Computed values

At the PET-OMAD-S (machine-learned potential) level, tetragonal Cd₄ZnTe₅ (I4̄, #82) shows a bulk elastic modulus of 41 GPa. At the PBEsol level, rhombohedral Zn₂TaNb₃N₈ (R3̄m, #166) shows a bulk elastic modulus of 216 GPa. At the PET-OMat-S (machine-learned potential) level, orthorhombic Sc₃CAs (Cmcm, #63) shows a bulk elastic modulus of 97 GPa. At the PET-MAD-S 1.6 (machine-learned potential) level, tetragonal Pd₅CuIn₄ (P4/mmm, #123) shows a bulk elastic modulus of 120 GPa.